r²SCAN shifted to the HSE06 gap + SOC predicts that 2H-PbI2 (P-3m1) has a calculated blueshift of the absorption onset from the bandgap of 0.06 eV, a photon energy hν at the 10 per micron onset of direct absorption of 2.64 eV, an α_dir(589 nm) of 0.94 per μm and a η_max of an ideal 0.5 μm thick solar cell (direct transitions only) of 19.7 %.
r2SCAN predicts that GeOSe (Cc) has a germanium 4s occupation number per atom of 0.9, a VBM-referenced center of mass of the occupied Ge 4s partial DOS of -8.82 eV, a germanium 4p occupation number per atom of 1.3, a VBM-referenced center of mass of the occupied Ge 4p partial DOS of -4.42 eV, an oxygen 2p occupation number per atom of 5.0 and a VBM-referenced center of mass of the occupied O 2p partial DOS of -3.93 eV.
r2SCAN predicts that Pb3Li4O8 (R-3m) has a me* (DOS) of 0.37 m_e, an effective density of states in the conduction band at 300 K of 5.7e+18 cm⁻³, an energy separation to the next conduction band of 1.82 eV, a hole eff. mass of 2.5 m_e, a density-of-states mass md* for holes of 2.5 m_e and a VB effective density of states at 300 K of 9.8e+19 cm⁻³.
r2SCAN gives RhNi3Y2As4 (P-4m2) a formation energy per atom of -0.87 eV per atom.